DFT results

Compound	Functional	Result
cubic Ca (111) on an orthorhombic Ca$_{3}$SiO (110) substrate, fit 3	r2SCAN+rVV10	smallest cross-interface atomic separation 2.43 Å; interface dipole potential step ΔV 0.510 eV
cubic Al (100) on a triclinic Nb$_{2}$Se$_{9}$ (001) substrate	r2SCAN+rVV10	smallest cross-interface atomic separation 2.44 Å; interface dipole potential step ΔV -0.386 eV
P63/mmc C(0001) on Pnnm In4Se3(010)	r2SCAN+rVV10	smallest cross-interface atomic separation 3.43 Å; interface dipole potential step ΔV -0.351 eV
tetragonal Zr$_{2}$Ni (110) on a cubic Be$_{2}$C (111) substrate	r2SCAN+rVV10	smallest cross-interface atomic separation 2.42 Å; interface dipole potential step ΔV 0.203 eV
cubic NdSe (100) on a rhombohedral SrNiF$_{6}$ (11$\bar{2}$0) substrate	r2SCAN+rVV10	smallest cross-interface atomic separation 2.22 Å; interface dipole potential step ΔV -5.01 eV
Pnma Ca2Sn(001) on P3221 SiO2(10-10)	r2SCAN+rVV10	smallest cross-interface atomic separation 2.19 Å
orthorhombic ZrSi$_{2}$ (010) on a monoclinic Al$_{2}$O$_{3}$ (100) substrate	r2SCAN+rVV10	smallest cross-interface atomic separation 2.41 Å; interface dipole potential step ΔV 0.448 eV
hexagonal Lu (0001) on a hexagonal Zr$_{2}$N$_{2}$S (0001) substrate	r2SCAN+rVV10	smallest cross-interface atomic separation 2.45 Å; interface dipole potential step ΔV -0.687 eV
tetragonal HfSiS (001) on a tetragonal AlInP$_{2}$ (100) [zincblende (110)] substrate, fit 2	r2SCAN+rVV10	smallest cross-interface atomic separation 3.18 Å; interface dipole potential step ΔV -0.111 eV
cubic Cu (110) on a monoclinic AlNbO$_{4}$ (001) substrate	r2SCAN+rVV10	smallest cross-interface atomic separation 2.16 Å; interface dipole potential step ΔV 0.913 eV
Fm-3m Al(110) on F-43m VFeSb(100), fit 4	r2SCAN+rVV10	smallest cross-interface atomic separation 2.48 Å; interface dipole potential step ΔV 0.297 eV
P63/mmc Zr3Al3C5(0001) on Fm-3m CrN(100)	r2SCAN+rVV10	smallest cross-interface atomic separation 1.93 Å; interface dipole potential step ΔV -0.759 eV
cubic Si (111) on a SiO$_{2}$ (100) (P4$_{1}$2$_{1}$2) substrate, fit 2	r2SCAN+rVV10	smallest cross-interface atomic separation 1.66 Å
P63/mmc Cd(0001) on I-42d AgInS2(103)	r2SCAN+rVV10	smallest cross-interface atomic separation 2.53 Å; interface dipole potential step ΔV -2.06 eV
P63/mcm Hf5Ge3(10-10) on P4/nmm SrTiN2(001)	r2SCAN+rVV10	smallest cross-interface atomic separation 2.11 Å; interface dipole potential step ΔV 2.63 eV
hexagonal TaSi$_{2}$ (0001) on a monoclinic NbAs$_{2}$ (001) substrate	r2SCAN+rVV10	smallest cross-interface atomic separation 2.50 Å; work function difference (TaSi$_{2}$ minus NbAs$_{2}$) 0.329 eV
orthorhombic Mo$_{2}$C (101) on a hexagonal CaAgAs (0001) substrate	r2SCAN+rVV10	smallest cross-interface atomic separation 2.34 Å; interface dipole potential step ΔV 1.74 eV
cubic Na (110) on an orthorhombic ZrSi$_{2}$ (010) substrate, fit 4	r2SCAN+rVV10	smallest cross-interface atomic separation 2.80 Å; work function difference (Na minus ZrSi$_{2}$) -2.51 eV
Fm-3m Al(111) on I41/a SrMoO4(112), fit 3	r2SCAN+rVV10	smallest cross-interface atomic separation 1.80 Å; interface dipole potential step ΔV 0.700 eV
cubic TbZn (110) on an orthorhombic Y$_{3}$TaO$_{7}$ (010) substrate, fit 3	r2SCAN+rVV10	smallest cross-interface atomic separation 2.16 Å; interface dipole potential step ΔV 1.04 eV
cubic Ag (100) on a monoclinic Bi$_{2}$O$_{3}$ (010) substrate	r2SCAN+rVV10	smallest cross-interface atomic separation 2.29 Å; interface dipole potential step ΔV 0.720 eV
hexagonal C (0001) on a cubic HfO$_{2}$ (111) substrate	r2SCAN+rVV10	smallest cross-interface atomic separation 3.02 Å; interface dipole potential step ΔV -0.290 eV
cubic MgPd (110) on a cubic CdS (110) substrate	r2SCAN+rVV10	smallest cross-interface atomic separation 2.48 Å; interface dipole potential step ΔV -0.375 eV
cubic Cu (110) on a monoclinic Cu$_{2}$GeS$_{3}$ (010) substrate	r2SCAN+rVV10	smallest cross-interface atomic separation 2.23 Å; interface dipole potential step ΔV -0.650 eV